Calculated properties

DFT-r2SCAN run on MgAg₂MnO₄ (magnesium silver manganese oxide) (No. 10), neutral silver-on-manganese antisite defect, 32-atom cell, from the pure elements finished: E_f = 6.79 eV
optPBE-vdW run on SrVNiAs₂ (strontium vanadium nickel arsenide) (No. 119), neutral hydrogen interstitial, 25-atom cell, from the pure elements (remark: doubtful: it includes the strain energy of another functional's geometry) finished: E_f = 0.56 eV
DFT (LDA) run on Zr₃TiSeTe₇ (No. 156), neutral selenium-on-tellurium antisite defect (site 7 of 7), 36-atom cell, from the pure elements (remark: doubtful: it includes the strain energy of another functional's geometry) finished: E_f = -0.27 eV
PET-OMat-S (machine-learned potential) run on TaNb2WSe8 (Imm2), neutral Se vacancy (site 2 of 4), 24-atom cell, from the pure elements (remark: doubtful: it includes the strain energy of another functional's geometry) finished: E_f = 2.43 eV
PET-MAD-S 1.6 (machine-learned potential) run on CuGa₂Te₄ (copper gallium telluride) (No. 111), neutral tellurium vacancy defect, 28-atom cell, from the pure elements finished: E_f = 1.47 eV
DFT-PBEsol run on Ta-Nb-W-Al compound TaNbWAl₉ (No. 42), neutral tungsten-on-aluminum antisite defect (next to 8 Al, 2 Nb and 2 Ta), 36-atom cell, from the pure elements finished: E_f = 1.74 eV
DFT-r2SCAN run on Zn₄SSe₂Te (No. 82), neutral zinc-on-sulfur antisite defect, 32-atom cell, from the pure elements finished: E_f = 4.70 eV
DFT-HSE06 run on defect chalcopyrite HgAl₂S₄, neutral sulfur vacancy defect, 35-atom cell, from the pure elements (remark: doubtful: it includes the strain energy of another functional's geometry) finished: E_f = 2.67 eV